First-principles data

crystal; space group; method; formation energy [eV per atom]
SrLa2P2N6; P-1; DFT-r2SCAN; -1.2
Ni2VSe4; C2/m; DFT-r2SCAN; -0.6
Ca4Ag2Ga; R-3m; DFT-r2SCAN; -0.3
Rb3TlCe3Se8; R-3m; r2SCAN+rVV10; -1.6
Sr2Ni3AgSb4; P-4m2; DFT-r2SCAN; -0.5
La2Zn3In3; Pmmm; DFT-r2SCAN; -0.3
MgPt6In; P4/mmm; DFT-r2SCAN; -0.5
C18H10FeN6Ni; Pnnm; r2SCAN+rVV10; 0.2
LaCu2GaP; I4mm; DFT-r2SCAN; -0.7
TlIO2Cl2; Cmcm; r2SCAN+rVV10; -0.5
C11H9N3; P-1; r2SCAN+rVV10; 0.1
Sn6NbOF15; Cc; DFT-r2SCAN; -2.6
Sn3GeSe4; Pm; r2SCAN+rVV10; -0.4
C6H5AlO6P2; P2_1/c; r2SCAN+rVV10; -1.2
Mg4AgGa5; P4/mmm; DFT-r2SCAN; -0.1
SrZn4Si3; P4/mmm; DFT-r2SCAN; -0.2